Tl2NiPtO6 (No. 12) | r2SCAN+U | mean Bader charge (Tl): 1.56 e | mean Bader charge (Ni): 1.38 e | mean Bader charge (Pt): 1.65 e | mean Bader charge (O): -1.02 e